DFT results

When pyrochlore Y2Ge2O7 (temperature: 300, grain: 20, mass of: Ge, mass: 260.0) is calculated with Boltzmann equation in the hybrid HSE06, with Ge's mass set to 260, the wave-like tunneling fraction of κL at 300 K from the HSE06 Boltzmann transport equation with one element's atomic mass altered is 8.38 %, the HSE06-BTE ratio of four-phonon to total scattering for heat-conducting modes at T = 300 K, with the mass of one atomic species altered is 4.8 %, the MFP above which phonons carry half of the heat at 300 K (HSE06 Boltzmann transport, mass of one element altered) is 57.0 nm, the HSE06 phonon BTE thermal conductivity in the a direction at 300 K with a modified mass for one atomic species is 6.97 W/m·K, the BTE-calculated LTC along the b axis at 300 K using the HSE06 hybrid functional with one element assigned a different mass is 6.97 W/m·K and the lattice thermal conductivity along the c axis at 300 K (BTE, HSE06) with the atomic mass of one element altered is 6.97 W/m·K.
When LaMnC (space group P4/nmm) is calculated with r²SCAN+rVV10, from the Fermi surface, the direction-averaged plasma frequency is 3.19 eV.
When CuNbO3F (space group P-1) is calculated with r²SCAN+U+rVV10, the theoretical lowest direct bandgap is 2.64 eV.
We ran r2SCAN on Cs2GeSe3 (space group C2/m) and found that its ε∞ (r2SCAN) is 3.97.
When Ba4Hf3O10 (space group I4/mmm) is calculated with r2SCAN, the ρ_calc is 7.86 g/cm³, the energy relative to competing phases is 0 meV/atom and the atomisation energy per atom is 6.83 eV/atom.
We ran the Boltzmann equation for a metal (r²SCAN, scaled by Ziman's formula, with PBEsol's spin-orbit correction) on Sr2PtCu (space group R3m) and found that its phonon contribution to the resistivity at 77 K from Ziman's formula with the r2SCAN functional and any spin-orbit coupling (SOC) correction is 3.10 micro-ohm cm.
When Ti2Ge (space group P6_3/mmc) is calculated with r²SCAN+rVV10, the bulk modulus B is 141 GPa.
We ran Slack's formula on r²SCAN's elastic constants on Sr5Si2N6 (space group C2/c) and found that its lattice thermal conductivity at 300 K from the Slack model is 2.6 W/m·K.
When Ca2ZnGa3 (space group P-6m2) is calculated with r2SCAN, the intermediate-to-maximum principal plasma frequency ratio is 0.69, the flat-surface absorptance averaged over the solar spectrum is 37 %, the light transmittance τv of a layer of thickness 200 nm under daylight illumination is 0.00 %, the −ε1/ε2 at 555 nm is 0.38, the R at 555 nm is 68 % and the reflectance difference between polarizations at 555 nm is 1 points.
We ran r2SCAN on Ta3Mo (space group Immm) and found that its ρ_calc is 15.30 g/cm³, its energy relative to competing phases is 7 meV/atom, its atomisation energy per atom is 7.44 eV/atom and its DOS at the Fermi level is 0.88 per eV per atom.
When kanonaite (MnAlSiO5) is calculated with r²SCAN+U, the theoretical VBM–CBM gap is 2.3 eV.
We ran r2SCAN on the SrAu2Al2(104) surface (space group P4/nmm) and found that its surface energy per unit area is 1.0 J m-2.
When the La12Ni6Pb(321) surface (space group Im-3) (no spin) is calculated with r2SCAN, the work function is 2.8 eV.
When CdAlSbTe (space group R3m) (temperature: 300, carriers: holes, doping: 19) is calculated with r2SCAN, the hole mobility μh at 300 K along the second-highest-mobility axis (AMSET) is 138 cm²/(V s), the POP share of the total hole scattering rate at 300 K (pure crystal) is 92 %, the Fröhlich scattering rate for holes in the pristine material at 300 K is 35.8 per ps, the hole drift mobility μ computed using AMSET at a carrier density of 10¹⁹ cm⁻³ and 300 K is 98 cm²/(V s), the p-type conductivity at p = 10¹⁹ cm⁻³ and 300 K (AMSET) is 156 S/cm and the (S²σ)_max for hole doping along the highest-PF axis (AMSET, T = 300 K) is 31.1 μW/(cm K²).
We ran PBEsol on Cu5Sn2 (space group Cmcm) and found that its shear modulus μ is 38 GPa and its E is 103 GPa.
When Mg3MoN4 (space group Pmn2_1) is calculated with r²SCAN+rVV10, the formation energy from the elements is -1.0 eV/atom.
When Y3Cu2Al7 (space group R-3m) is calculated with r2SCAN, the total magnetic moment per atom is 0.0 μB/atom.
When niningerite (MgS) is calculated with HSE06, without spin-orbit coupling, the theoretical photodiode band gap is 3.80 eV.
We ran r2SCAN on TaBr4Cl (space group P-1) and found that its ρ_calc is 4.52 g/cm³, its energy relative to competing phases is 3 meV/atom and its atomisation energy per atom is 3.59 eV/atom.
Experiment gives TlHoTe2 (R-3m) a density of 7.48 g/cm³ (α-NaFeO2 type, X-ray density). When TlHoTe2 (space group R-3m) is calculated with r2SCAN, the ρ_calc is 7.51 g/cm³ and the energy relative to competing phases is -56 meV/atom.
When BaGa2H2 (space group P-3m1) is calculated with r²SCAN, with independent particles, the film k at 193 nm is 1.74 and the 193 nm refractive index (RI) of the film is 1.11.
We ran ensemble Monte Carlo (on r²SCAN's valleys corrected by HSE06) on chalcopyrite ZnGeAs2 and found that its average electron velocity over the first 50 nm at 100 kV/cm is 4.82 10⁷ cm/s and its v_drift (electrons, F = 100 kV/cm) is 0.55 10⁷ cm/s.
We ran r2SCAN on the Sr2Zn3O5(105) surface (space group Immm) and found that its surface energy per unit area is 0.9 J m-2.
We ran r2SCAN on Cd4MnTe5 (space group I-4) and found that its phonon mean free path at which the normalized cumulative κL reaches 0.5 (BTE with r2SCAN, T = 300 K) is 239.9 nm, its Γ_4ph/Γ_total of heat-carrying phonons at 300 K (r2SCAN, BTE) is 25.5 % and its ratio of polycrystalline to single-crystal lattice thermal conductivity for 50 nm grains at 300 K in r2SCAN is 28.1 %.
We ran r2SCAN on Cu2MgGeSe4 (space group I-42m) and found that its ρ_calc is 4.96 g/cm³, its energy relative to competing phases is 18 meV/atom and its atomisation energy per atom is 3.52 eV/atom.
When SrCo2Ge2 (space group I4/mmm) is calculated with r²SCAN+rVV10, the shear modulus μ is 57 GPa and the E is 135 GPa.
When HfRuGa (space group P-62m) is calculated with r2SCAN, the formation energy from the elements is -0.6 eV/atom.
We ran HSE06+D3 on AlSe (space group R3m) and found that its ω_max(Γ) in HSE06 without LO-TO splitting is 479 1/cm, its dS/dΩ of the strongest Raman line with ω > 50 cm⁻¹ (HSE06) is 2637.1 10⁻⁹ per cm and steradian, its area of the most intense Raman band as a percentage of the total spectral area (HSE06) is 78 %, its HSE06-calculated total Raman efficiency S_tot for shifts above 50 cm⁻¹ without LO lines is 3399.8 10⁻⁹ per cm and steradian and its ω of the strongest Raman mode in HSE06 is 143 1/cm.
We ran r²SCAN+DMFT at 600 K with a fixed double counting on MnFe2Co3 (space group P4/mmm) and found that its visible light transmittance of a 10 nm metal film (DMFT) is 19 %, its PM-phase bandgap Eg in the DMFT calculation of optical spectra is 0.0 eV, its optical spectral weight ratio SW_DMFT/SW_band (0.5 eV cutoff) is 47 %, its DMFT absorption coefficient at 5000 nm is 30.9 per μm, its reflectivity at 5000 nm (DMFT) is 85 % and its solar absorptance αs of a planar surface (DMFT) is 29.3 %.
When BaLa3Te4 (space group R-3m) is calculated with r²SCAN+rVV10, for the best-conducting or the mean polarisation (remark: above a zero of ε1 at 1.58 eV that is too damped to count), the lowest plasmon energy for the most conductive or the average polarisation is 10.94 eV.
When Ho2SeS2 (space group Fddd) (temperature: 300) is calculated with HSE06, the κph at 300 K along the most thermally conductive direction, from the BTE at the HSE06 level is 3.24 W/m·K, the HSE06-BTE average κ_lat at 300 K with no isotope scattering is 3.08 W/m·K, the fraction of the scattering of heat-carrying phonons arising from four-phonon (4ph) processes in an HSE06 Boltzmann transport calculation at 300 K is 4.3 %, the phonon mean free path at 50% cumulative lattice thermal conductivity at 300 K (BTE, HSE06) is 58.8 nm, the lattice thermal conductivity along the a axis at 300 K from the Boltzmann transport equation with HSE06 is 3.02 W/m·K and the lattice thermal conductivity along the b axis at 300 K from the Boltzmann transport equation with HSE06 is 3.24 W/m·K.
When V3AsN (space group Cmcm) is calculated with PBEsol, the ρ_calc is 6.94 g/cm³, the energy relative to competing phases is 25 meV/atom and the DOS at the Fermi level is 0.92 per eV per atom.